Calculations on La7InAl7SbO24 (P1) with r²SCANh yield a min ω_opt(Γ) of 65 1/cm and a highest Γ-point phonon frequency without LO–TO splitting of 807 1/cm.
Calculations on NdCrO4 (I41/amd) with r²SCAN+U yield a min ω_opt(Γ) of -126 1/cm.
With HSE06, we obtain for Li16Fe8AlB7O32 (No. 5) a min ω_opt(Γ) of 107 1/cm and a highest Γ-point phonon frequency without LO–TO splitting of 1036 1/cm.
Calculations on BaYCuSe3 (No. 63) with r²SCAN+rVV10 yield a min ω_opt(Γ) of 51 1/cm and a maximum phonon frequency ω_max at Γ (with NAC) of 243 1/cm.
With r²SCAN+rVV10, we obtain for Ba3AsP2 (No. 189) a min ω_opt(Γ) of 61 1/cm and a maximum phonon frequency ω_max at Γ (with NAC) of 362 1/cm.
Calculations on Ba3SnP3 (P21/c) with r²SCAN+rVV10 yield a min ω_opt(Γ) of 37 1/cm and a maximum phonon frequency ω_max at Γ (with NAC) of 339 1/cm.
Calculations on NiAsO3 (P-31m) with r²SCAN+U yield a min ω_opt(Γ) of 153 1/cm.